| Compound | Space group | System | Theory | Remark | Average electron effective mass [m_0] |
|---|---|---|---|---|---|
| triclinic C16H4Cl4N4 | P-1 | at p = 1 GPa | rVV10 | - | 2.19 |
| monoclinic cesium lithium cadmium selenide CsLiCdSe2 | Cm | - | r2SCAN | - | 0.25 |
| B2PAs | R3m | +1.2% biaxial strain in the (10-10) plane | GLLB-SC | - | 0.30 |
| tetragonal GeSe2 | I-42d | (001)-plane biaxial strain: +0.8% | PBEsol | - | 0.55 |
| tetragonal scandium hafnium niobium oxide ScHf2NbO8 | I-4m2 | - | LMBJ | - | 1.48 |
| orthorhombic C2H6Cl5TaS | Cmc21 | - | r2SCAN+rVV10 | doubtful | 4.33 |
| triclinic MnNaPO5 | P-1 | [001], [010] shear strain component = +3% | r2SCAN | doubtful | 2.19 |
| trigonal beryllium cadmium telluride BeCd5Te6 | P3m1 | (11-20)-plane biaxial strain: -2.4% | PBEsol | - | 0.09 |